{"compound": "CsHgBiBr3Cl3", "space_group": "P1, triclinic", "method": "SOGGA", "remark": "doubtful", "direction-averaged hole mass m_h (harmonic mean) [m₀]": 8.989}
{"compound": "Zr2TaSn", "space_group": "Cmcm, orthorhombic", "method": "AM05", "remark": "doubtful: it includes the strain energy of another functional's geometry", "ΔE_f [eV per atom]": -0.29}
{"compound": "CaAl2TiO6", "space_group": "R-3, rhombohedral", "method": "r²SCAN", "ΔE_f [eV per atom]": -3.30}
{"compound": "BaTa2P2", "space_group": "I4/mmm, tetragonal", "method": "r²SCAN", "atomic volume [Å³/atom]": 22.1}
{"compound": "InGaAlN3", "space_group": "P3m1, trigonal", "method": "HSE", "calculated band gap E_g [eV]": 1.98}
{"compound": "Mg2Y6Ga3Si", "space_group": "I4mm, tetragonal", "system": "-0.8% biaxial strain in the (001) plane", "method": "v2-sregTM", "density of states N(E) averaged over approximately E_F ± 0.4 eV [states/eV per atom]": 0.645}
{"compound": "Zr3PtRh2Zn3", "space_group": "P-62m", "method": "PET-OMat-S (machine-learned potential)", "bulk modulus [GPa]": 139}
{"compound": "RbLi5O6", "space_group": "Imm2", "method": "r²SCAN", "ΔE_f [eV per atom]": -1.38}
{"compound": "Hf3ZrCN3", "space_group": "Pm-3m, cubic", "method": "r²SCAN", "a-axis lattice constant [Å]": 4.569, "density [g cm⁻³]": 11.85, "mean NN distance [Å]": 2.285}
{"compound": "In4BAs5", "space_group": "I-4, tetragonal", "method": "MACE-MPA-0 (machine-learned potential)", "bulk modulus [GPa]": 59}
{"compound": "Ga3PNSb", "space_group": "Cm, monoclinic", "method": "r²SCAN", "atomic volume [Å³/atom]": 19.5}
{"compound": "LiCuGa2Se4", "space_group": "I-4, tetragonal", "method": "HISS", "calculated band gap E_g [eV]": 2.57}
{"compound": "MgRh2B2", "space_group": "I4/mmm", "method": "LDA", "ΔE_f [eV per atom]": -0.47}
{"compound": "PbP2O6", "space_group": "C2/m", "method": "evGW0@r2SCAN", "calculated minimum direct band gap [eV]": 6.909}
{"compound": "Mo7Ir", "space_group": "Pm-3, cubic", "method": "r²SCAN", "density [g cm⁻³]": 11.52, "mean NN distance [Å]": 2.567, "a-axis lattice constant [Å]": 4.993, "mean distance between the Mo site and its first-shell neighbors [Å]": 2.888}
{"compound": "FeSi-type rhenium monosilicide", "method": "GGA-PBEsol", "density of states N(E) averaged over approximately E_F ± 0.2 eV [states/eV per atom]": 0.638}
{"compound": "MgV3N", "space_group": "Pm-3m, cubic", "method": "GGA-PBEsol", "ΔE_f [eV per atom]": -0.41}
{"compound": "alpha-PbO2-type germanium dioxide", "space_group": "Pbcn, orthorhombic", "method": "HSE", "calculated minimum direct band gap [eV]": 4.023, "experiment": "GeO2 (rutile, P42/mnm): band gap 4.6 eV"}
{"compound": "Fe2Co", "space_group": "Cmmm, orthorhombic", "method": "HSE", "magnetic moment [μB per atom]": 2.54}
{"compound": "ScPt2Pd", "space_group": "P4/mmm", "method": "GGA-PBEsol", "atomic volume [Å³/atom]": 15.4}
{"compound": "SrPtCuZn", "space_group": "R3m, rhombohedral", "method": "r²SCAN", "atomic volume [Å³/atom]": 21.4}
{"compound": "Ag2CdHfSe2Te2", "space_group": "Fmm2, orthorhombic", "method": "PET-OMAD-S (machine-learned potential)", "remark": "without LO-TO splitting", "ω_max(Γ) [cm⁻¹]": 227}
{"compound": "Mg4SiGeO8", "space_group": "P3m1", "method": "LDA", "remark": "doubtful: it includes the strain energy of another functional's geometry", "ΔE_f [eV per atom]": -2.90}
{"compound": "Li3TaSSe3", "space_group": "R3m, rhombohedral", "method": "HSE", "remark": "doubtful", "direction-averaged hole mass m_h (harmonic mean) [m₀]": 1.583}